DFT results

Calculations on Sn3O4 (Pbam) with r2SCAN yield an a-axis length of 7.525 Å, a b of 9.402 Å, a unit-cell parameter c of 3.243 Å, a theoretical density of 6.082 g cm⁻³ and a mean NN distance of 2.106 Å.

With HSE06, we obtain for InNi2Al (P4/mmm) a ΔEf of -0.45 eV atom⁻¹.

Calculations on Co3Sn2Sb (P4/mmm) with PET-OMat-S (machine-learned potential) yield an elastic stiffness constant C44 of 6.51 GPa, a ν_VRH of 0.438, a longitudinal acoustic velocity (polycrystalline average) of 3.541 km/s, a polycrystalline transverse sound velocity of 1.173 km/s and a Debye temperature from elastic constants of 157.7 K.

With SevenNet-l3i5 (machine-learned potential), we obtain for SrLaZn2Si2 (Pmma) (remark: without LO-TO splitting) a highest optical phonon frequency at Γ of 280 cm⁻¹.

Calculations on Cu2MnSiSSe3 (Cm) with r2SCAN yield an a-axis length of 7.860 Å, a b of 7.882 Å, a unit-cell parameter c of 6.623 Å, a theoretical density of 4.788 g cm⁻³, a mean NN distance of 2.273 Å and a cell angle beta (conventional cell) of 125.9 degrees.

With HSE06, we obtain for MgWN2 (P63/mmc) an atomic volume of 9.6 Å3/atom.

Calculations on Fe7Pt (Cmmm) (fixed Fe7Ni cell) with PBEsol yield a density of states within about 0.2 eV of the Fermi energy of 0.948 states/eV per atom, a spin polarisation in the vicinity of the Fermi level of 25.95 % and a largest on-site spin moment of 2.334 μB.

Calculations on Ga3AsTe3 (R3m) with PET-OMAD-S (machine-learned potential) yield a ΔEf of 0.05 eV atom⁻¹.

Calculations on InGaAlSb3 (P1) (Cm ordering) with SevenNet-0 (machine-learned potential) yield an atomic volume of 28.0 Å3/atom.

Calculations on MgTlAlTe4 (I-4) with PBE0 yield an atomic volume of 34.3 Å3/atom.

With PET-MAD-S 1.6 (machine-learned potential), we obtain for Cd3CaO4 (Cmmm) an atomic volume of 13.2 Å3/atom.

Calculations on CsAu (Pm-3m) (at 2 GPa) with GW (G0W0 from PBE) yield a calculated smallest valence-to-conduction band gap at the same k-point of 2.004 eV.